- bare Co(0001), reaction BCl3 → BCl2* + Cl* (dissociative adsorption), 0.84 nm² cell: r²SCAN+rVV10 d(B–Cl) at the TS (bond cleaved) 2.05 angstrom, lower bound on the imaginary vibrational wavenumber of the transition state 92 cm⁻¹